Simulation summary

* bare W(110) surface, surface W atom (bonded to 10 W, and to Cl and Al of the adsorbate; 0.1 Å above the adsorbate-free surface's top heavy atom; one of 2 alike) beside intact adsorbed AlCl3, surface coverage 0.88 nm⁻²: r2SCAN ΔSCF on r2SCAN+rVV10 geometries (remark: its lab check passed, but had no case like this; at best metastable, as a reacted form is lower) BE(W 4f7/2) relative to the Fermi edge with single-line experimental calibration 31.33 eV, W 4f7/2 binding energy shift relative to the substrate peak -0.06 eV, W 4f7/2 initial-state shift vs. the substrate line 0.10 eV, W 4f7/2 final-state shift vs. the substrate line -0.16 eV